Calculated properties

Crystal & Space group & Case & Functional & Remark & Result \\
\hline
rhombohedral Ga5As2Sb3 & No. 160 & +0.75% equibiaxial strain in (0001) & r2SCAN+D3(BJ) & - & near-Fermi-level density of states (DOS, window half-width ≈ 0.2 eV) 0.025 states/eV per atom \\
monoclinic NbPt2S4Se2 & No. 12 & - & rev-vdW-DF2 & - & near-Fermi-level density of states (DOS, window half-width ≈ 0.2 eV) 0.523 states/eV per atom \\
orthorhombic PtNi4Zn & No. 65 & NSP calculation & PBEsol & - & near-Fermi-level density of states (DOS, window half-width ≈ 0.2 eV) 1.672 states/eV per atom; energy with respect to the ferromagnetically initialized state 13.64 meV per Ni atom \\
rhombohedral Ta3VCrN5 & No. 160 & - & r2SCAN & - & near-Fermi-level density of states (DOS, window half-width ≈ 0.2 eV) 0.366 states/eV per atom; spin polarisation near the Fermi level 13.25 %; highest spin magnetic moment among all atomic sites 2.466 Bohr magnetons \\
orthorhombic Ti2Ni7 & No. 69 & - & rMS-RPBEl & - & near-Fermi-level density of states (DOS, window half-width ≈ 0.2 eV) 0.959 states/eV per atom \\
tetragonal CoGe2 (cobalt digermanide) & No. 136 & +2% equibiaxial strain in (001) & PBEsol & - & near-Fermi-level density of states (DOS, window half-width ≈ 0.2 eV) 0.581 states/eV per atom; strain energy 8.307 meV/atom; average in-plane stress (tensile positive) 3.889 GPa \\
Mg3LiCu2 & P4/mmm & - & r2SCAN & - & near-Fermi-level density of states (DOS, window half-width ≈ 0.2 eV) 0.329 states/eV per atom \\
orthorhombic Nb3B4 & No. 71 & +0.8% equibiaxial strain in (010) & r2SCAN & - & near-Fermi-level density of states (DOS, window half-width ≈ 0.2 eV) 0.277 states/eV per atom; strain energy 2.331 meV/atom; average in-plane stress (tensile positive) 4.580 GPa \\
tetragonal YbGa2Al2 & No. 139 & - & revTPSS & - & near-Fermi-level density of states (DOS, window half-width ≈ 0.2 eV) 0.310 states/eV per atom \\
orthorhombic HfZrN2 & No. 59 & - & PBEsol & - & near-Fermi-level density of states (DOS, window half-width ≈ 0.2 eV) 0.304 states/eV per atom \\
cubic WCo3 & No. 223 & - & HSE06 & - & near-Fermi-level density of states (DOS, window half-width ≈ 0.2 eV) 0.335 states/eV per atom; spin polarisation near the Fermi level -83.35 %; highest spin magnetic moment among all atomic sites 1.287 Bohr magnetons \\
monoclinic WIr3Co2 & No. 12 & - & r2SCAN & - & near-Fermi-level density of states (DOS, window half-width ≈ 0.2 eV) 0.910 states/eV per atom; spin polarisation near the Fermi level -37.26 %; highest spin magnetic moment among all atomic sites 1.727 Bohr magnetons \\
orthorhombic Ir3CuAl4 & No. 47 & - & MS-PBEl & - & near-Fermi-level density of states (DOS, window half-width ≈ 0.2 eV) 0.372 states/eV per atom \\
cubic Zn4GeSb3 & No. 221 & - & GAM & doubtful & near-Fermi-level density of states (DOS, window half-width ≈ 0.2 eV) 0.544 states/eV per atom \\
cubic Ta7Ru & No. 229 & - & HSE06 & - & near-Fermi-level density of states (DOS, window half-width ≈ 0.2 eV) 0.927 states/eV per atom; Hill shear modulus 49.33 GPa; E_VRH 137.5 GPa; elastic stiffness c11 305.2 GPa; elastic stiffness c12 171.3 GPa; elastic stiffness c44 40.14 GPa \\
ZnSe & P63/mmc & - & LDA & - & near-Fermi-level density of states (DOS, window half-width ≈ 0.2 eV) 0.183 states/eV per atom; Fermi-surface average of v_F 3.590 10⁵ m/s \\